| Formula | Space group | Case | Theory | Remark | Result |
|---|---|---|---|---|---|
| TiReSe₄ | P6̄m2, hexagonal | - | PBE+D3(BJ) | - | magnetic moment 0.07 μB/atom |
| 9R Li | R3̄m, rhombohedral | - | DFT (PBE) | - | resistivity–mean free path product in the basal plane 9.513 10⁻¹⁶ Ω m²; c-axis resistivity–mean free path product 9.862 10⁻¹⁶ Ω m² |
| NbAs | I4₁md, tetragonal | cell parameters taken from NbP | DFT (r2SCAN) | - | average nearest-neighbor distance ⟨dNN⟩ 2.543 Å; average distance from the As site to its 6 nearest neighbors 2.543 Å |
| Sn₃Se₂Te | P3̄m1, trigonal | +0.75% (0001) biaxial strain | DFT (PBE) | - | lowest q = 0 optical phonon frequency ν_opt (minus sign if imaginary) -48.69 cm^-1 |
| CoHgAsBr | P3m1, trigonal | - | MS2 | - | calculated band-gap energy 0.00 eV |
| TaTi₃Si₄ | Pmmm, orthorhombic | - | PET-OMAD-S (machine-learned potential) | - | ΔEf -0.54 eV per atom |
| LiZr₂S₄ | C2/m, monoclinic | -1.2% (100) biaxial strain | MS2 | - | DOS near EF (about ±0.2 eV) 0.318 states/eV per atom |
| Fe2Co6NiSi3 | I4/mmm | -2% uniaxial strain along [100] | DFT (PBEsol) | - | magnetic moment 1.00 μB/atom |
| IrPtSi₄ | P4/mmm, tetragonal | - | PET-OMat-S (machine-learned potential) | - | V/N 15.9 Å³/atom |
| B2PN | - | sheet, -1.5% biaxial strain in its plane | AM05 | - | energy relative to the unstrained structure 12.92 meV/atom; average in-plane stress (tensile positive) -3.934 N/m |
| InGaSe2 | - | sheet, +3.2% uniaxial strain along a shortest lattice vector | DFT (PBEsol) | doubtful | EA 4.69 eV |
| MoRu₂Al | Fm3̄m, cubic | - | r2SCAN+rVV10 | - | ΔEf -0.34 eV per atom |
| YScAlN₃ | P3m1, trigonal | - | DFT (PBE) | - | hole effective mass (harmonic mean over directions) 0.431 m_e |
| MgTa₁₁Si₈ | P4/m, tetragonal | - | PET-OMat-S (machine-learned potential) | - | lowest q = 0 optical phonon frequency ν_opt (minus sign if imaginary) 91.37 cm^-1 |
| PbZnS₂ | P6₃mc, hexagonal | - | HSE06@PBE | - | calculated band-gap energy 1.52 eV |
| Ca2ZnO2Cl2 | I4/mmm | at 5 GPa | PBEsol+D3 | - | V/N 14.8 Å³/atom |